Simulation summary

formula  symmetry  functional  remark  bulk modulus B_0 [GPa]
Ca2HFBrCl  #24  SevenNet-0+D3(BJ) (machine-learned potential)  doubtful: it relaxed to a cell whose proportions differ from the given one's by over 8%  45
MnCdAl4O8  F-43m  MACE-MPA-0 (machine-learned potential)  -  175
Y3CuGa2Al3  P-62m  MACE-MPA-0 (machine-learned potential)  -  77
ordered Sr2Sn0.5Si0.5O4  #22  r2SCAN meta-GGA  -  84
V4Mo5  I4/mmm  DFT (PBEsol)  -  246
Ti2Co3Ir3  #166  MACE-MPA-0 (machine-learned potential)  -  234
Co4Ni3Pt2Cu  #8  EAM (force field)  -  195
ordered HfTa2Si1.5Ge0.5  #38  DFT (PBEsol)  -  196
Ti2CSb  R-3m  SevenNet-l3i5 (machine-learned potential)  -  130
Ta2C  #62  DFT (PBEsol)  -  275
LiLaRhSi2  F222  DFT (PBEsol)  doubtful: it relaxed to a cell whose proportions differ from the given one's by over 8%  109
BaAu2Al3  C2/m  PET-OMat-S (machine-learned potential)  -  56
PdGeSe  #29  PET-OMat-S (machine-learned potential)  -  95
W2Ir3RhAl2  #107  DFT (PBEsol)  -  290
BaSr3Sb2O  #107  MACE-MPA-0 (machine-learned potential)  -  38
LiBeAs  #186  DFT (PBEsol)  -  74